Calculated properties

When V_Ga–Mg_Ga in gallium(III) nitride is calculated with hybrid DFT (HSE06) (remark: Mg_Ga–v_Ga(-4) may not be converged; Mg_Ga–v_Ga can rearrange into a lower defect), the E_bind (n-type limit, EF = Ec, positive means attraction) is -1.44 eV. We ran hybrid DFT (HSE06) on O_F–O_F in calcium difluoride (Fm3̄m, #225) and found that its E_bind (O_F⁰ + O_F⁰ -> (O_F-O_F)⁰, positive means attraction) is 1.61 eV and its E_bind (O_F⁻ + O_F⁻ -> (O_F-O_F)²⁻, positive means attraction) is -0.67 eV. When V_O–Y_Ti in anatase titania (I4₁/amd, #141) is calculated with hybrid DFT (HSE06) (remark: Y_Ti–v_O(+1) is lower with its parts further apart), the E_bind (EF = Ev + Eg/2, positive means attraction) is 0.12 eV, the E_bind (n-type limit, EF = Ec, positive means attraction) is 0.12 eV and the E_bind (neutral pair from neutral constituents, positive means attraction) is 2.82 eV. When F on O's site next to a vacancy of Hf in HfSiO4 (I41/amd) is calculated with hybrid DFT (HSE06) (remark: the host may rearrange around F_O–v_Hf(+2); a lower state of F_O–v_Hf(+2) may be missing; the host may rearrange around v_Hf(+2)), the E_bind (p-type limit, EF = Ev, positive means attraction) is 0.55 eV. When Hf on Si's site next to Si on N's site in beta-Si3N4 (P63/m) is calculated with hybrid DFT (HSE06) (remark: some electrons of Hf_Si–Si_N(-3) may be the host's own; some electrons of Hf_Si(-2) may be the host's own), the E_bind (n-type limit, EF = Ec, positive means attraction) is -0.04 eV. We ran hybrid DFT (HSE06) on Sr_Zr–Ge_Zr in monoclinic zirconium oxide (P2₁/c, #14) (remark: the host may rearrange around Ge_Zr–Sr_Zr(0); the host may rearrange around Sr_Zr(0)) and found that its E_bind (Ge_Zr⁰ + Sr_Zr⁰ -> (Ge_Zr-Sr_Zr)⁰, positive means attraction) is 1.21 eV. We ran DFT (r2SCAN) on V_O–N_O in cuprite dicopper oxide and found that its E_bind (N_O⁰ + V_O⁰ -> (N_O-V_O)⁰, positive means attraction) is 0.01 eV and its E_bind (N_O⁻ + V_O⁰ -> (N_O-V_O)⁻, positive means attraction) is 0.10 eV. We ran hybrid DFT (HSE06) on F_O–Al_Si in zirconium orthosilicate (I4₁/amd, #141) and found that its E_bind (p-type limit, EF = Ev, positive means attraction) is 0.44 eV, its E_bind (EF = Ev + Eg/2, positive means attraction) is 1.04 eV and its E_bind (neutral pair from neutral constituents, positive means attraction) is 6.21 eV. When Naᵢ–Sn_Si in elemental silicon is calculated with DFT (r2SCAN), the E_bind (Sn_Si⁰ + Naᵢ⁺ -> (Sn_Si-Naᵢ)⁺, positive means attraction) is 0.12 eV. We ran PBE0 on Si_Ga–N_O in indium gallium zinc oxide (P2/m, #10) (an ordered alloy) (remark: the host may rearrange around N_O(+2)) and found that its E_bind (N_O²⁺ + Si_Ga⁺ -> (N_O-Si_Ga)³⁺, positive means attraction) is -0.36 eV. We ran hybrid DFT (HSE06) on Si_Hf–Nb_Hf in monoclinic hafnium dioxide and found that its E_bind (Fermi level at the host's own trapped hole's level, positive means attraction) is 0.15 eV, its E_bind (EF = Ev + Eg/2, positive means attraction) is 0.38 eV and its E_bind (neutral pair from neutral constituents, positive means attraction) is 0.06 eV. When Liᵢ–Ga_Si in α-quartz silicon dioxide (P3₂21, #154) is calculated with PBE0 (remark: Ga_Si–Li_i can rearrange into a lower defect), the E_bind (Ga_Si⁰ + Liᵢ⁺ -> (Ga_Si-Liᵢ)⁺, positive means attraction) is 0.37 eV and the E_bind (Ga_Si⁻ + Liᵢ⁺ -> (Ga_Si-Liᵢ)⁰, positive means attraction) is 1.39 eV.